According to DFT (PBEsol), CdAsP in I2_12_12_1 has a formation enthalpy of -0.1 eV per atom.

According to GAM, SrCa2NAs in P4/mmm has a formation enthalpy of -0.5 eV per atom.

According to TM, CaZnHgF6 in Imm2 has a formation enthalpy of -2.6 eV per atom.

At the optB86b-vdW level, MgHg2Se3 in Cmc2_1 (remark: doubtful: it includes the strain energy of another functional's geometry) shows a formation enthalpy of -0.5 eV per atom.

According to HSE06 hybrid DFT, MgHgPb2P4 in I-4 has a formation enthalpy of 0.0 eV per atom.

At the PET-OMAD-S+D3(BJ) (machine-learned potential) level, Ga2TeSe in P-6m2 shows a formation enthalpy of -0.4 eV per atom.

According to r2SCAN meta-GGA, Rb3AgTe in P63/m has a formation enthalpy of -0.7 eV per atom.

According to r2SCAN meta-GGA, Cd3Zn2S4Te in Imm2 has a formation enthalpy of -0.8 eV per atom.

At the PET-OMat-S+D3(BJ) (machine-learned potential) level, HgCd6SeTe6 in R3m shows a formation enthalpy of -0.3 eV per atom.

According to PBEsol+D3(BJ), Zn3SiGe2P6 in C2 (remark: doubtful: it includes the strain energy of another functional's geometry) has a formation enthalpy of -0.2 eV per atom.

According to r2SCAN meta-GGA, Ba2PtO4 in Cmmm (remark: doubtful: two programs disagree under PBEsol) has a formation enthalpy of -1.9 eV per atom.

At the SCAN level, Y2CoNiIn4 in Amm2 (remark: doubtful: it includes the strain energy of another functional's geometry) shows a formation enthalpy of -0.5 eV per atom.

At the HSE06 hybrid DFT level, Cd4N2BrI in R-3m shows a formation enthalpy of 0.2 eV per atom.

At the PET-OMat-S (machine-learned potential) level, VRh in Pm-3m shows a formation enthalpy of -0.2 eV per atom.

According to SevenNet-l3i5 (machine-learned potential), Nb3Mo3Pt2 in R32 has a formation enthalpy of -0.4 eV per atom.

According to r2SCAN+rVV10, Ca2Ta2O7 in P-1 has a formation enthalpy of -3.3 eV per atom.

According to LAK, BaCuInSi2 in I-4m2 (remark: doubtful: it includes the strain energy of another functional's geometry) has a formation enthalpy of -0.2 eV per atom.

According to DFT (PBEsol), Ti4Si3Ge in Cmmm has a formation enthalpy of -0.6 eV per atom.

At the DFT (PBEsol) level, Co5Ir in C2/m shows a formation enthalpy of 0.1 eV per atom.

At the AM05 level, Ca2BiIO6 in R3 (remark: doubtful: it relaxed to a cell whose proportions differ from the given one's by over 8%) shows a formation enthalpy of -1.8 eV per atom.

At the HSE06 hybrid DFT level, MgBeZn4Se2Te4 in Cm shows a formation enthalpy of -0.7 eV per atom.

According to HSE06+D3(BJ), SnZrS3Se in Cm has a formation enthalpy of -1.1 eV per atom.

At the vdW-DF3-opt1 level, TiMoPtAl in Pmmm (remark: doubtful: it includes the strain energy of another functional's geometry) shows a formation enthalpy of -0.7 eV per atom.

At the DFT (PBEsol) level, HfTiCN in Pmn2_1 shows a formation enthalpy of -1.0 eV per atom.